When the (51-1) surface of Ag2Au8In in C2/m (slab: large) is calculated with the study of adsorption in BEEF-vdW (on RPBE's structures), the σ(E_ads) of COOH from the BEEF-vdW ensemble is 0.19 eV, the σ(E_ads) of HCOO from the BEEF-vdW ensemble is 0.23 eV and the BEEF-vdW error estimate for the adsorption energy of COOH relative to that of HCOO is 0.21 eV.

When the (10-1) Au8 In3 Sn1 surface in Cm is calculated with the study of adsorption in BEEF-vdW (on RPBE's structures), the σ(E_ads) of COOH from the BEEF-vdW ensemble is 0.27 eV, the BEEF-vdW error estimate for the adsorption energy of COOH relative to that of HCOO is 0.17 eV and the σ(E_ads) of HCOO from the BEEF-vdW ensemble is 0.28 eV.